First-principles data

gas-phase dissociative electron attachment e⁻ + MnCp(CO)2(CNMe) → MnCp(CO)2⁻ + CNMe, CNMe: methyl isocyanide by ωB97M-V//ωB97X-D3(BJ) (remark: not checked against measurements; the double hybrid and the other functionals disagree) => thermochemical threshold energy at 0 K 0.61 eV
gas-phase dissociative ionization e⁻ + SnMe(NMe2)2 → SnMe(NMe2) + NMe2⁺ (rearranged) + 2 e⁻ by B2GP-PLYP-D3(BJ)//ωB97X-D3(BJ) (remark: not checked against measurements) => thermochemical threshold energy at 0 K 6.74 eV
gas-phase dissociative electron attachment e⁻ + SbMe2(NEtMe) → SbMe2⁻ + NEtMe by B2GP-PLYP-D3(BJ)//ωB97X-D3(BJ) (remark: not checked against measurements) => thermochemical threshold energy at 0 K 1.43 eV
the gas-phase dissociative ionization e⁻ + La(iPr-fmd)3 → La(iPr-fmd)2⁺ + iPr-fmd + 2 e⁻, iPr-fmd: N,N'-diisopropylformamidinato by PBE0-D3(BJ)//ωB97X-D3(BJ) (remark: not checked against measurements) => thermochemical threshold energy at 0 K 8.85 eV
gas-phase EI fragmentation pathway Co(CO)2(NO)(PH3) + e⁻ → [Co(CO)2(PH3)]⁺ + NO + 2e⁻ by CCSD(T)//ωB97X-D3(BJ) (remark: not checked against measurements; a large triples correction) => thermochemical threshold energy at 0 K 8.94 eV
gas-phase dissociative ionization e⁻ + SbH2(NEt2) → SbH2⁺ + NEt2 + 2 e⁻ by r2SCAN-D4//ωB97X-D3(BJ) (remark: not checked against measurements) => thermochemical threshold energy at 0 K 10.61 eV
gas-phase dissociative electron attachment e⁻ + Sc(tBu)Cl2 → Sc(tBu)Cl + Cl⁻ by r2SCAN-D4//ωB97X-D3(BJ) (remark: not checked against measurements) => thermochemical threshold energy at 0 K 1.82 eV
gas-phase dissociative electron attachment e⁻ + triaz → (CH3)2CHNNNC(CH3)2⁻ + H, parent molecule: the neutral radical of the 1,3-diisopropyltriazenido ligand by CCSD(T)//ωB97X-D3(BJ) (remark: not checked against measurements) => thermochemical threshold energy at 0 K 1.40 eV
gas-phase ion-pair formation e⁻ + Ru(NMe2)3 → Ru(NMe2)2⁻ + NMe2⁺ (rearranged) + e⁻ by PBE0-D3(BJ)//ωB97X-D3(BJ) (remark: not checked against measurements; a ground state's spin is unsure) => thermochemical threshold energy at 0 K 8.06 eV
gas-phase dissociative electron attachment e⁻ + Cu(allyl)2 → Cu(allyl) + allyl⁻ by CCSD(T)//ωB97X-D3(BJ) (remark: not checked against measurements) => thermochemical threshold energy at 0 K 1.21 eV
the gas-phase dissociative electron attachment e⁻ + HfCl3(OAc) → HfCl2(OAc)⁻ + Cl by CCSD(T)//ωB97X-D3(BJ) (remark: not checked against measurements) => thermochemical threshold energy at 0 K 3.96 eV
gas-phase dissociative electron attachment e⁻ + CrO2Et2 → CrO2Et⁻ (rearranged) + C2H5 by r2SCAN-D4//ωB97X-D3(BJ) (remark: not checked against measurements; the double hybrid and the other functionals disagree) => thermochemical threshold energy at 0 K -0.03 eV
gas-phase dissociative ionization e⁻ + MnCp(C2Me2)(CO) → MnCp(C2Me2)⁺ + CO + 2 e⁻, C2Me2: 2-butyne by PBE0-D3(BJ)//ωB97X-D3(BJ) (remark: not checked against measurements; a ground state's spin is unsure) => thermochemical threshold energy at 0 K 6.47 eV
gas-phase DEA pathway of La(NCO)3 with La(NCO)2⁻ as the ionic fragment and NCO as the neutral fragment by PBE0-D3(BJ)//ωB97X-D3(BJ) (remark: not checked against measurements) => thermochemical threshold energy at 0 K 3.92 eV
the gas-phase dissociative ionization e⁻ + AsH2(hmds) → AsH2⁺ + hmds + 2 e⁻, hmds: bis(trimethylsilyl)amido by ωB97M-V//ωB97X-D3(BJ) (remark: not checked against measurements) => thermochemical threshold energy at 0 K 12.21 eV
gas-phase ion-pair formation e⁻ + Ru(CO)(tBu-dad) → Ru(tBu-dad)⁻ + CO⁺ + e⁻, tBu-dad: 1,4-di-tert-butyl-1,4-diazabutadiene by B2GP-PLYP-D3(BJ)//ωB97X-D3(BJ) (remark: not checked against measurements; a ground state's spin is unsure) => thermochemical threshold energy at 0 K 16.29 eV
gas-phase dissociative electron attachment e⁻ + SiEt(OMe)3 → SiEt(OMe)2⁻ + OCH3 by CCSD(T)//ωB97X-D3(BJ) (remark: not checked against measurements) => thermochemical threshold energy at 0 K 4.12 eV
gas-phase dissociative ionization e⁻ + AsMe2(OSiMe3) → AsMe2 + OSiMe3⁺ (rearranged) + 2 e⁻ by CCSD(T)//ωB97X-D3(BJ) (remark: not checked against measurements) => thermochemical threshold energy at 0 K 9.88 eV
gas-phase dissociative ionization e⁻ + Y(NH2)(NMe2)2 → Y(NMe2)2 + NH2⁺ + 2 e⁻ by PBE0-D3(BJ)//ωB97X-D3(BJ) (remark: not checked against measurements) => thermochemical threshold energy at 0 K 15.08 eV
gas-phase dissociative ionization e⁻ + WF6(thf) → WF6 + THF⁺ + 2 e⁻, thf: tetrahydrofuran by ωB97M-V//ωB97X-D3(BJ) (remark: not checked against measurements) => thermochemical threshold energy at 0 K 9.51 eV
gas-phase dissociative ionization e⁻ + MnCp(CO)2(NH3) → Mn(CO)2(NH3) + Cp⁺ + 2 e⁻ by r2SCAN-D4//ωB97X-D3(BJ) (remark: not checked against measurements; the double hybrid and the other functionals disagree) => thermochemical threshold energy at 0 K 12.33 eV
gas-phase DI channel e⁻ + CHF2CF2CHF2 → 2e⁻ + CHF2CFCHF2⁺ + F, parent molecule: 1,1,2,2,3,3-hexafluoropropane by CCSD(T)//ωB97X-D3(BJ) => thermochemical threshold energy at 0 K 14.45 eV
gas-phase dissociative ionization e⁻ + BMe(NMe2) → BMe + NMe2⁺ (rearranged) + 2 e⁻ by r2SCAN-D4//ωB97X-D3(BJ) (remark: not checked against measurements) => thermochemical threshold energy at 0 K 10.32 eV
dissociative electron attachment to gas-phase ScCl3(py) yielding ScCl3⁻ and pyridine, py: pyridine by r2SCAN-D4//ωB97X-D3(BJ) (remark: not checked against measurements) => thermochemical threshold energy at 0 K -0.12 eV